First-principles data

Rh2CuAl4 in P4/mmm by HSE06 => calculated band gap 0.00 eV
ordered MgSe0.5Te0.5 in I-42d, tetragonal, (100) biaxial strain, ε_∥ = +1.5%, ε_⊥ = 0 by GW (G₀W₀@r2SCAN) => calculated band gap 3.83 eV
ScBiSbInO6 in R3, rhombohedral, pressurized to 2 GPa by DD-r2SCANH => calculated band gap 4.78 eV
YCuGe in P63mc, on the lattice of YAuGe by LDA => calculated band gap 0.00 eV
Rh3Pt3Au2Zn4 in I4/mmm, -2.4% uniaxial strain along [001], other dimensions held by r2SCAN+SOC => calculated band gap 0.00 eV
Zr2TaVN4 in P3m1 by HSE06 => calculated band gap 0.00 eV
Sn3TeS3Se2 in P3m1, trigonal by HSEsol => calculated band gap 0.00 eV
Na2HgSiS3Se in Cm, monoclinic by r2SCAN+D3(BJ)-ATM => calculated band gap 1.50 eV
ordered Mg0.5Hg0.5S in Cm, monoclinic by DD-RSH-CAM => calculated band gap 2.62 eV
Rh5Au4 in I4/mmm, tetragonal by HSE06 => calculated band gap 0.00 eV
Sr2ScNbO6 in Fm-3m, cubic, at the lattice parameters of Ba2ScNbO6 by HSE06 => calculated band gap 4.22 eV
HfCl3Br in Pmn21, orthorhombic by r2SCAN+D3(BJ) => calculated band gap 4.85 eV